Computed values

Calculations on Mg2O(SO4) (C2/m) with r2SCAN yield an electron effective mass of 0.51 m₀.

Calculations on Na₆H₅Cl (C2/m) with r2SCAN yield an electron effective mass of 0.73 m₀.

Calculations on GaBeKBr₄ (P2₁/m) with r²SCAN+rVV10 yield an electron effective mass of 1.30 m₀.

Calculations on InTeO₃Cl (P2₁/c) with r²SCAN+rVV10 yield an electron effective mass of 1.00 m₀.

Calculations on LiSeH (Ama2) with r2SCAN yield an electron effective mass of 0.47 m₀.

Calculations on CuSeO3 (P21/c) with r2SCAN yield an electron effective mass of 6.60 m₀.

With r²SCAN+rVV10, we obtain for CdCaCs₂I₆ (P3̄m1) an electron effective mass of 0.55 m₀.

With r2SCAN, we obtain for Zr₂CeN₄ (R3̄m) an electron effective mass of 13.00 m₀.

With r2SCAN, we obtain for Ag₅KS₃ (P6̄2c) an electron effective mass of 0.19 m₀.

Calculations on Sb₂Se₃ (Fdd2) with r²SCAN+rVV10 yield an electron effective mass of 0.15 m₀. Experimentally, Sb2Se3 (Pnma) has an electron mass of 2.2 m_e.

Calculations on Sn5Se4 (P21/c) with r²SCAN+rVV10 yield an electron effective mass of 0.37 m₀.

Calculations on Cm₂Br₃ (C2/m) with r²SCAN+rVV10 yield an electron effective mass of 5.30 m₀.

With r2SCAN, we obtain for Hg₂RbCs₂F₇ (I4/mmm) an electron effective mass of 0.54 m₀.

With r2SCAN, we obtain for Bi₂SrK₇B₁₅O₃₀ (R32) an electron effective mass of 0.87 m₀.

Calculations on Ga₂CaI₆ (R3) with r²SCAN+rVV10 yield an electron effective mass of 1.20 m₀.

With r²SCAN+rVV10, we obtain for C₆H₈CdN₁₀S₂ (P2₁/c) an electron effective mass of 3.80 m₀.

With r2SCAN, we obtain for CaSeO3 (Pnma) an electron effective mass of 1.90 m₀.

With r²SCAN+rVV10, we obtain for PdCs₄P₂S₈ (P1̄) an electron effective mass of 3.90 m₀.

Calculations on YbPb₂SbO₆ (C2/m) with r2SCAN yield an electron effective mass of 18.00 m₀.

Calculations on MnCaRb₂Cl₆ (Fm3̄m) with r²SCAN+U+rVV10 yield an electron effective mass of 4.30 m₀.

With r2SCAN, we obtain for Sr₂MgZn₂Sn₂P₄O₁₆ (P1) an electron effective mass of 0.72 m₀.

With r2SCAN, we obtain for CrFe₂Se₄ (Cm) an electron effective mass of 3.30 m₀.

With r²SCAN+rVV10, we obtain for AgLaCaTe₂Se (Cmcm) an electron effective mass of 0.81 m₀.

Calculations on Th2Ta2O9 (C2221) with r2SCAN yield an electron effective mass of 2.50 m₀.